DFT results

- Ir3Fe3Cu2 [Cmmm], (001)-plane biaxial strain: -3.6%: GGA-PBEsol lattice parameter a 6.843 Å, cell parameter along the b axis 7.260 Å, unit-cell edge length c 3.870 Å, density ρ 15.05 g cm⁻³, average nearest-neighbor distance 2.470 Å, minimum first-shell coordination distance d_min of Cu 2.494 Å
- Fe2Pd9Bi [I4/mmm], at 10 GPa: GGA-PBEsol (remark: not the ground state) near-Fermi-level density of states (DOS, window half-width ≈ 0.4 eV) 0.878 states/eV per atom, spin polarisation in the vicinity of the Fermi level -45.89 %, largest on-site spin moment 3.327 Bohr magnetons
- WRuCu [I4mm]: GGA-PBEsol min. optical phonon freq. at Γ (imag. as negative) 155.5 cm⁻¹
- IrCo5Ni [Cmcm]: MACE-MPA-0 (machine-learned potential) polycrystalline transverse sound velocity 3.151 km s⁻¹, Debye temperature (elastic) 463.0 K